Simulation summary

r2SCAN run on BaSbF5 [Pbcm] finished: net spin moment = 0.00 μB per atom
r2SCAN run on Co2MnSn [F-43m] finished: net spin moment = 1.72 μB per atom; vs experiment: Co2MnSn (Fm-3m): saturation moment per atom = 1.27 μB